First-principles data

Q: What does r2SCAN give for AlGaLa2O6 (C2/m, No. 12)?
A: The Bader volume averaged over La sites is 16.9 Å3, the Bader volume averaged over Ga sites is 6.5 Å3, the Bader volume averaged over Al sites is 3.1 Å3 and the Bader volume averaged over O sites is 11.7 Å3.

Task: estimate the r2SCAN result for V4Nb2Si3C3 (C2/c, No. 15).
Answer: Bader volume averaged over Nb sites 12.6 Å3, Bader volume averaged over V sites 8.8 Å3, Bader volume averaged over Si sites 17.1 Å3 and Bader volume averaged over C sites 10.6 Å3

Task: estimate the r2SCAN result for Ga9Ni3Sc2 (C2/c, No. 15).
Answer: Bader volume averaged over Sc sites 11.6 Å3, Bader volume averaged over Ni sites 14.0 Å3 and Bader volume averaged over Ga sites 15.9 Å3

Q: What does r²SCAN+U give for Co5SbO8 (C2/c, No. 15)?
A: The Bader volume averaged over Co sites is 9.7 Å3, the Bader volume averaged over Sb sites is 8.8 Å3 and the Bader volume averaged over O sites is 12.2 Å3.

Task: estimate the r2SCAN result for Pd2Ni2TiZrHfAs4 (Pm, No. 6).
Answer: Bader volume averaged over Hf sites 13.4 Å3, Bader volume averaged over Zr sites 14.0 Å3, Bader volume averaged over Ti sites 10.6 Å3, Bader volume averaged over Ni sites 12.7 Å3, Bader volume averaged over Pd sites 18.3 Å3 and Bader volume averaged over As sites 20.8 Å3

Q: What does r2SCAN give for Ca5ZnPb3 (P63/mcm)?
A: The Bader volume averaged over Ca sites is 16.0 Å3, the Bader volume averaged over Zn sites is 31.3 Å3 and the Bader volume averaged over Pb sites is 52.0 Å3.

Q: What does r2SCAN give for Sr2LaZn9 (R-3m)?
A: The Bader volume averaged over Sr sites is 19.0 Å3, the Bader volume averaged over La sites is 24.0 Å3 and the Bader volume averaged over Zn sites is 19.7 Å3.

Q: What does r²SCAN+U give for RbKUCl6 (P-31c)?
A: The Bader volume averaged over Rb sites is 29.8 Å3, the Bader volume averaged over K sites is 22.0 Å3, the Bader volume averaged over U sites is 19.1 Å3 and the Bader volume averaged over Cl sites is 37.4 Å3.

Task: estimate the r2SCAN result for PdSmSi (Pnma, No. 62).
Answer: Bader volume averaged over Sm sites 18.0 Å3, Bader volume averaged over Pd sites 21.4 Å3 and Bader volume averaged over Si sites 19.4 Å3

Q: What does r2SCAN give for Sc6AgS4 (Cmcm, No. 63)?
A: The Bader volume averaged over Ag sites is 36.0 Å3, the Bader volume averaged over Sc sites is 12.5 Å3 and the Bader volume averaged over S sites is 24.6 Å3.

Q: What does r2SCAN give for CaCuGe3 (I4mm)?
A: The Bader volume averaged over Ca sites is 14.3 Å3, the Bader volume averaged over Cu sites is 16.0 Å3 and the Bader volume averaged over Ge sites is 21.6 Å3.

Q: What does r2SCAN give for AlNiCo3Ge3 (R3, No. 146)?
A: The Bader volume averaged over Co sites is 12.8 Å3, the Bader volume averaged over Ni sites is 11.6 Å3, the Bader volume averaged over Al sites is 5.4 Å3 and the Bader volume averaged over Ge sites is 13.5 Å3.

Task: estimate the r2SCAN result for La3Sn5 (Cmcm).
Answer: Bader volume averaged over La sites 25.0 Å3 and Bader volume averaged over Sn sites 32.0 Å3

Q: What does r2SCAN give for Ga2Ag7Sr3 (R-3m, No. 166)?
A: The Bader volume averaged over Sr sites is 20.3 Å3, the Bader volume averaged over Ag sites is 24.2 Å3 and the Bader volume averaged over Ga sites is 19.1 Å3.

Task: estimate the r²SCAN+rVV10 result for K2Tl3Cl5 (C2/m).
Answer: Bader volume averaged over K sites 21.7 Å3, Bader volume averaged over Tl sites 32.0 Å3 and Bader volume averaged over Cl sites 33.9 Å3

Task: estimate the r2SCAN result for Th2AcLiN4 (Cmcm, No. 63).
Answer: Bader volume averaged over Li sites 2.9 Å3, Bader volume averaged over Ac sites 23.7 Å3, Bader volume averaged over Th sites 18.9 Å3 and Bader volume averaged over N sites 16.9 Å3

Q: What does r2SCAN give for AuMo5Ta6 (Immm, No. 71)?
A: The Bader volume averaged over Ta sites is 15.2 Å3, the Bader volume averaged over Mo sites is 17.7 Å3 and the Bader volume averaged over Au sites is 21.6 Å3.

Q: What does r²SCAN+U give for FeNa2F6 (I4/mmm, No. 139)?
A: The Bader volume averaged over Na sites is 9.3 Å3, the Bader volume averaged over Fe sites is 6.1 Å3 and the Bader volume averaged over F sites is 14.4 Å3.

Task: estimate the r²SCAN+U result for RhNiAg2O4 (P2/m, No. 10).
Answer: Bader volume averaged over Ag sites 18.2 Å3, Bader volume averaged over Ni sites 8.4 Å3, Bader volume averaged over Rh sites 11.0 Å3 and Bader volume averaged over O sites 10.6 Å3

Q: What does r²SCAN+rVV10 give for Mn3SbTe3 (P6_3/m, No. 176)?
A: The Bader volume averaged over Mn sites is 13.1 Å3, the Bader volume averaged over Sb sites is 28.6 Å3 and the Bader volume averaged over Te sites is 37.1 Å3.

Q: What does r2SCAN give for PdNi3TiZr2As4 (Pm, No. 6)?
A: The Bader volume averaged over Zr sites is 13.6 Å3, the Bader volume averaged over Ti sites is 10.7 Å3, the Bader volume averaged over Ni sites is 13.0 Å3, the Bader volume averaged over Pd sites is 17.9 Å3 and the Bader volume averaged over As sites is 20.6 Å3.

Task: estimate the r²SCAN+rVV10 result for Bi5InCd2 (Cm, No. 8).
Answer: Bader volume averaged over Cd sites 23.4 Å3, Bader volume averaged over In sites 26.3 Å3 and Bader volume averaged over Bi sites 32.7 Å3

Task: estimate the r2SCAN result for BaB4S7 (Pmn2_1, No. 31).
Answer: Bader volume averaged over Ba sites 24.9 Å3, Bader volume averaged over B sites 3.8 Å3 and Bader volume averaged over S sites 23.0 Å3

Task: estimate the r2SCAN result for Ru2NbHf (P4/mmm, No. 123).
Answer: Bader volume averaged over Hf sites 12.5 Å3, Bader volume averaged over Nb sites 13.8 Å3 and Bader volume averaged over Ru sites 19.4 Å3